Calculated properties

LaAg<sub>2</sub>Pb<sub>2</sub> (I4/mmm, tetragonal) / PET-OMat-S (machine-learned potential) / lowest optical phonon at the zone centre (negative if imaginary): -31.60 cm⁻¹
CaPt<sub>4</sub>Ag (F-43m, cubic) / PET-OMat-S (machine-learned potential) / lowest optical phonon at the zone centre (negative if imaginary): 45.44 cm⁻¹
InBi2Te4 (Pbam) / MACE-MPA-0 (machine-learned potential) (remark: doubtful: it relaxed to a cell whose proportions differ from the given one's by over 8%) / lowest optical phonon at the zone centre (negative if imaginary): 13.37 cm⁻¹
Co<sub>2</sub>Sn<sub>3</sub> (R-3c, rhombohedral) / PET-OMat-S (machine-learned potential) / lowest optical phonon at the zone centre (negative if imaginary): 37.18 cm⁻¹
C<sub>9</sub>H<sub>6</sub>FeO<sub>8</sub> (P-1, triclinic), external pressure of 1.5 GPa / HSE06+D3(BJ) / lowest optical phonon at the zone centre (negative if imaginary): 43.78 cm⁻¹
Al<sub>2</sub>PbZrO<sub>6</sub> (R3, rhombohedral) / SevenNet-l3i5+D3(BJ) (machine-learned potential) / lowest optical phonon at the zone centre (negative if imaginary): 110.7 cm⁻¹
Ga<sub>2</sub>Al<sub>3</sub>NP<sub>4</sub> (R3m, rhombohedral) / SevenNet-l3i5 (machine-learned potential) / lowest optical phonon at the zone centre (negative if imaginary): 54.63 cm⁻¹
Mn4PtPd2Ni3 (P4mm) / r2SCAN / lowest optical phonon at the zone centre (negative if imaginary): 61.06 cm⁻¹
Co<sub>3</sub>Pt<sub>2</sub>Pd<sub>5</sub> (P4/mmm, tetragonal) / EAM (force field) / lowest optical phonon at the zone centre (negative if imaginary): 42.66 cm⁻¹
WSi8 (I4/mmm) / PBEsol / lowest optical phonon at the zone centre (negative if imaginary): -140.7 cm⁻¹
InAlS3 (P63/mmc), +2% biaxial strain in the (10-10) plane, other dimensions held / PBEsol / lowest optical phonon at the zone centre (negative if imaginary): -75.44 cm⁻¹
Zn<sub>2</sub>Hg<sub>2</sub>SSe<sub>3</sub> (P3m1, trigonal) / Stillinger-Weber (force field) / lowest optical phonon at the zone centre (negative if imaginary): 35.83 cm⁻¹
Zr<sub>3</sub>Rh<sub>2</sub>PdAl<sub>3</sub> (P-62m, hexagonal) / PET-OMat-S (machine-learned potential) / lowest optical phonon at the zone centre (negative if imaginary): 103.2 cm⁻¹
USbTe (I4/mmm, tetragonal) / PBEsol / lowest optical phonon at the zone centre (negative if imaginary): 53.95 cm⁻¹
BaLi<sub>2</sub>HfSe<sub>4</sub> (I-42m, tetragonal) / PET-OMAD-S (machine-learned potential) / lowest optical phonon at the zone centre (negative if imaginary): 58.49 cm⁻¹
SrLuFe2O5 (P4/mmm) / PBEsol / lowest optical phonon at the zone centre (negative if imaginary): 75.63 cm⁻¹
NaSnTe2 (I4/mcm) / SevenNet-l3i5 (machine-learned potential) / lowest optical phonon at the zone centre (negative if imaginary): -44.85 cm⁻¹
Pb2CdSeO6 (Fm-3m) / SevenNet-0 (machine-learned potential) / lowest optical phonon at the zone centre (negative if imaginary): -182.4 cm⁻¹
Ru7Ni (Pmmm) / MACE-MPA-0 (machine-learned potential) / lowest optical phonon at the zone centre (negative if imaginary): 76.09 cm⁻¹
RuNiCu5Al (Pmm2) / SevenNet-l3i5 (machine-learned potential) / lowest optical phonon at the zone centre (negative if imaginary): 94.65 cm⁻¹
MnNi<sub>3</sub>Co (I4mm, tetragonal) / MEAM (force field) / lowest optical phonon at the zone centre (negative if imaginary): 165.1 cm⁻¹
NiGe<sub>4</sub> (P3<sub>1</sub>21, trigonal) / SevenNet-0 (machine-learned potential) / lowest optical phonon at the zone centre (negative if imaginary): 53.03 cm⁻¹
Ta<sub>2</sub>TiSi<sub>3</sub>C<sub>6</sub> (P3m1, trigonal) / PBEsol / lowest optical phonon at the zone centre (negative if imaginary): 45.13 cm⁻¹
Zr3CrIn2C2 (P3m1) / PBEsol / lowest optical phonon at the zone centre (negative if imaginary): 64.98 cm⁻¹
NbTaAl (P6<sub>3</sub>/mmc, hexagonal) / PBEsol / lowest optical phonon at the zone centre (negative if imaginary): 64.30 cm⁻¹
alpha-Na<sub>2</sub>UO<sub>4</sub>, [010]–[100] shear strain: +4.5% / r2SCAN / lowest optical phonon at the zone centre (negative if imaginary): 57.61 cm⁻¹ / mean electronic relative permittivity: 3.581 / long-wavelength refractive index (mean over directions): 1.892
Co8Ga (I4/mmm) / MACE-MPA-0 (machine-learned potential) / lowest optical phonon at the zone centre (negative if imaginary): 138.5 cm⁻¹
CoPt<sub>12</sub>Ni<sub>3</sub> (P4/mmm, tetragonal) / MACE-MPA-0 (machine-learned potential) / lowest optical phonon at the zone centre (negative if imaginary): 46.71 cm⁻¹
LiTiIrSn (F-43m) / r2SCAN / lowest optical phonon at the zone centre (negative if imaginary): 168.0 cm⁻¹
YCuSTe (P21/c) / PET-OMat-S (machine-learned potential) / lowest optical phonon at the zone centre (negative if imaginary): 45.30 cm⁻¹
orthorhombic SiSe<sub>2</sub>, (001) in-plane biaxial strain of +3%, no out-of-plane cell relaxation / rev-vdW-DF2 / lowest optical phonon at the zone centre (negative if imaginary): 43.73 cm⁻¹
SrHOI (P6<sub>3</sub>mc, hexagonal) / SevenNet-0 (machine-learned potential) / lowest optical phonon at the zone centre (negative if imaginary): 28.01 cm⁻¹